Simulation summary

DFT (r2SCAN) predicts that YGaGeO5 (C2/c) has a density ρ of 5.55 g/cm³, a decomposition energy (negative if stable) of 63 meV per atom and an atomization energy per atom of 5.69 eV atom⁻¹.
r²SCAN+rVV10 predicts that Hf2N2Po (Immm) has a density ρ of 10.07 g/cm³, a decomposition energy (negative if stable) of 74 meV per atom and an atomization energy per atom of 6.62 eV atom⁻¹.
DFT (r2SCAN) predicts that RbKAl2Ge2 (P4mm) has a density ρ of 3.36 g/cm³, a decomposition energy (negative if stable) of 2 meV per atom, an atomization energy per atom of 3.01 eV atom⁻¹ and a total density of states (TDOS) at E_F of 0.14 per eV per atom.
DFT (r2SCAN) gives NiIn4 intermetallic (Cmmm) a density ρ of 7.76 g/cm³, a decomposition energy (negative if stable) of 79 meV per atom, an atomization energy per atom of 2.89 eV atom⁻¹ and a total density of states (TDOS) at E_F of 0.51 per eV per atom.